r²SCAN+rVV10 gives Al₈In₃MoSb₁₂(011̄) (space group P1, no. 1) a surface energy γ of 0.76 J m-2.
r²SCAN predicts that F₃TlZn (space group Pm3̄m, no. 221) has a net magnetic moment μ of 0.00 μB per atom.
r²SCAN gives Al₄Cu₃Fe (space group P4/mmm, no. 123) a ρ of 5.84 g/cm^3, an energy above the convex hull of competing phases of 27 meV atom⁻¹, an atomisation energy per atom of 4.06 eV per atom and a density of states at the Fermi level of 0.20 per eV per atom.
r²SCAN+U+rVV10 predicts that Ba3VO5 (space group I4/mcm) has a G of 36 GPa and a Young's modulus of 95 GPa.
r²SCAN predicts that Ge2Te3 (space group P1) has a G of 6 GPa and a Young's modulus of 14 GPa.
r²SCAN predicts that Pb5(PO4)3F (space group P63/m) has a formation enthalpy of -2.12 eV per atom.
r²SCAN predicts that C₄NiTi₆ (space group Cmcm, no. 63) has a net magnetic moment μ of 0.00 μB per atom.
r²SCAN+rVV10 gives AlAsCdSe (space group R3m, no. 160) a compression modulus of 65 GPa.
r²SCAN gives Ga₂La₄O₉ (space group P2₁/c, no. 14) a ρ of 5.68 g/cm^3, an energy above the convex hull of competing phases of -4 meV atom⁻¹ and an atomisation energy per atom of 6.35 eV per atom.
r²SCAN gives Cr₇Ti₆ (space group R3̄m, no. 166) a mean E_vac for a set of vacancies of 2.68 eV.
r²SCAN predicts that Ga₃Mn₅ (space group Cmmm, no. 65) has a G of 55 GPa and a Young's modulus of 133 GPa.
r²SCAN predicts that Th2BiP (space group R-3m) has a net magnetic moment μ of 0.00 μB per atom.
r²SCAN predicts that IrNi₄(101) (space group I4/m, no. 87) has an E_vac − EF of 4.60 eV.
r²SCAN, against HSE06's band edges gives a missing O atom (v_O) in MgMo₂O₇ (magnesium dimolybdate) (space group P2₁/c, no. 14) a donor energy level below the bottom of the conduction band of 0.99 eV and an ionization energy of the deepest defect level, measured from the nearer band edge of 2.49 eV.
r²SCAN+U predicts that Li2Ni3AlO6 (space group C2) has a formation enthalpy of -1.92 eV per atom.
r²SCAN predicts that AlFe₆Ge(022̄1) (space group R3̄m, no. 166) has a surface energy γ of 2.04 J m-2.
r²SCAN+rVV10 gives AgCuGa₂Se₂Te₂(120) (space group C2, no. 5) a surface energy γ of 0.49 J m-2.
r²SCAN predicts that monoclinic Y2O3 (space group C2/m) has a formation enthalpy of -3.84 eV per atom. In experiments on Y2O3 (Ia-3), the formation enthalpy is -1907 kJ/mol, or -3.953 eV/atom (298 K).
r²SCAN predicts that La₃₆Mo₅O₇₂Se (space group P1̄, no. 2) has an average volume per atom of 16.0 Å³ per atom.
HSEsol predicts that Zn7Sn8BiAs16 (space group P1) has a computed bandgap energy of 0.00 eV.
r²SCAN gives a dilute solid solution of yttrium in Nb₂C (niobium hemicarbide) (space group P3̄m1, no. 164) a ΔH_sol(Y on Nb site) of 1.39 eV, a solution energy of Y on the Nb site at saturation of 1.39 eV, a volume change per Y atom substituting for Nb of 7.3 Å3 and a binding energy between a vacancy and substitutional yttrium on the niobium site of 0.76 eV.
r²SCAN+rVV10 gives the (102) surface plane of MgGeP₂ (magnesium germanium diphosphide) (space group I4̄2d, no. 122) a surface energy γ of 0.95 J m-2.
r²SCAN+rVV10 gives the (001) surface of Y2ZrN (space group Immm) a surface energy γ of 1.15 J m-2.
r²SCAN gives Cu₂₄Mo₄RhSe₃₂Ti₃ (space group I4̄2m, no. 121) a compression modulus of 37 GPa.